Calculated properties

When ScTi3V4W4B8C4 (space group No. 38) is calculated with r2SCAN, for its lowest face, the specific surface energy is 2.56 J/m² and the work function is 4.37 eV.

We ran r2SCAN, for its lowest face on MgTa4N3 (space group R-3m) and found that its specific surface energy is 1.91 J/m² and its work function is 3.61 eV.